According to DFT (r2SCAN), Y2Pd5Cu5 (Pmmm) has a PDOS(EF) of yttrium 4d orbitals per eV per atom of Y of 0.50, a PDOS(EF) of palladium 4d orbitals per eV per atom of Pd of 0.18 and a PDOS(EF) of copper 3d orbitals per eV per atom of Cu of 0.092. According to DFT (r2SCAN), tetragonal yttrium copper silver silicide YCuAgSi2 (No. 119) has a PDOS(EF) of yttrium 4d orbitals per eV per atom of Y of 0.36, a PDOS(EF) of copper 3d orbitals per eV per atom of Cu of 0.067, a PDOS(EF) of silver 4d orbitals per eV per atom of Ag of 0.047 and a PDOS(EF) of silicon 3p orbitals per eV per atom of Si of 0.19.